Calculated properties

Zr3Tl (space group Pm-3n), Au_Tl center, 1-in-8 replacement / PBEsol / length of lattice vector a 5.566 angstrom / average of the 12 shortest interatomic distances from the doping site 3.058 angstrom / relative change in volume per atom -0.984 %